Simulation summary

1. substitutional N on the O site in amorphous Ga-Zn-O (Ga:Zn = 1:1), at an O site originally bonded to Ga at 1.92 Å, Ga at 1.96 Å, Zn at 2.00 Å, Zn at 2.21 Å, Fermi level at the conduction band minimum, against ½N2 and ½O2: DD-PBE0 (remark: a learned potential made the glass; not checked against measurements, and a related check on crystals missed; a single hole may be bound too weakly; one site in one model) E_f (q = 0) 4.91 eV
2. Rh(CH3CH(CH2)CH3)F adsorbed on Al/Rh-terminated RhAl(110): r2SCAN+rVV10//rev-vdW-DF2 (remark: the same calculation in rev-vdW-DF2 missed its lab check) formation energy relative to Rh(s), CH4(g), HF(g) and H2(g) 2.42 eV
3. Al(CH3)2Cl2 on Al/Ir-terminated IrAl(110): r2SCAN+rVV10//rev-vdW-DF2 (remark: the same calculation in rev-vdW-DF2 missed its lab check; some starts fell apart, so it may be short-lived) formation energy relative to Al(s), CH4(g), HCl(g) and H2(g) -2.58 eV
4. RuO(PhEt) adsorbed on Ru(10-11), PhEt: ethylbenzene: optB88-vdW//rev-vdW-DF2 (remark: the same calculation in rev-vdW-DF2 missed its lab check) formation energy relative to Ru(s), CH4(g), H2O(g) and H2(g) 5.49 eV
5. CF3C(O)2CHC(CF3)O adsorbed on Rh(211): optB88-vdW//rev-vdW-DF2 (remark: the same calculation in rev-vdW-DF2 missed its lab check) formation energy (gas-phase reference states: H2O, CH4, HF, H2) 8.60 eV
6. substitutional F at the O site in amorphous InGaZnO4 quenched at 270 K/ps, mean over sites, Fermi level at the conduction band minimum, against ½F2 and ½O2: HSE06 (relaxed in HSE06) (remark: a learned potential made the glass; not checked against measurements; some of its traps are shallow in r2SCAN, and may ionise in a larger cell) E_f (q = -1) 0.40 eV
7. CH3CC adsorbed on Si-terminated C49-TiSi2(021) (axes a < c < b): rev-vdW-DF2 (remark: this method missed its lab check) ΔE_form (ref. CH4(g) and H2(g)) 3.03 eV
8. C2H5 surface species on a CoSi2(111) slab with silicon termination: optB88-vdW//rev-vdW-DF2 (remark: the same calculation in rev-vdW-DF2 missed its lab check) ΔE_form (ref. CH4(g) and H2(g)) 0.69 eV
9. SiIOH adsorbed on Si-terminated hexagonal MoSi2(10-11): rev-vdW-DF2 (remark: this method missed its lab check) formation energy (gas-phase reference states: H2O, SiH4, HI, H2) -2.72 eV
10. NH2 adsorbed on Mo/N-terminated β-Mo2N(001): optB88-vdW//rev-vdW-DF2 (remark: the same calculation in rev-vdW-DF2 missed its lab check) ΔE_form (ref. NH3(g) and H2(g)) -1.09 eV
11. Ir(C2H5)(CO)3 on the (111) surface of iridium: rev-vdW-DF2 (remark: this method missed its lab check; a ligand is bound by another atom than usual; some starts fell apart, so it may be short-lived) formation energy relative to Ir(s), CH4(g), H2O(g) and H2(g) 4.54 eV
12. acac adsorbed on Ni/Si-terminated NiSi(010) (axes b < a < c), acac: acetylacetonate: optB88-vdW//rev-vdW-DF2 (remark: the same calculation in rev-vdW-DF2 missed its lab check) E_form (ref. CH4(g), H2O(g), H2(g)) 2.39 eV
13. cyclic fragment cyclo[CCCHCHCH] on Ru/Si-terminated RuSi(110) with CsCl-type structure: RPBE//rev-vdW-DF2 (remark: the same calculation in rev-vdW-DF2 missed its lab check) ΔE_form (ref. CH4(g) and H2(g)) 7.97 eV
14. Ni(tmeda)(C2H4)Cl adsorbed on Ni(111), tmeda: tetramethylethylenediamine: optB88-vdW//rev-vdW-DF2 (remark: the same calculation in rev-vdW-DF2 missed its lab check; some starts fell apart, so it may be short-lived) formation energy referenced to solid Ni and gas-phase CH4, NH3, HCl and H2 5.11 eV
15. MoO2(CH3)I on the (321) surface of molybdenum: RPBE//rev-vdW-DF2 (remark: the same calculation in rev-vdW-DF2 missed its lab check; some starts fell apart, so it may be short-lived) formation energy referenced to solid Mo and gas-phase CH4, HI, H2O and H2 -3.32 eV
16. CH2OH adsorbed on Hf/N-terminated HfN(100): RPBE//rev-vdW-DF2 (remark: the same calculation in rev-vdW-DF2 missed its lab check; the program warned about an electronic state) E_form (ref. CH4(g), H2O(g), H2(g)) 1.11 eV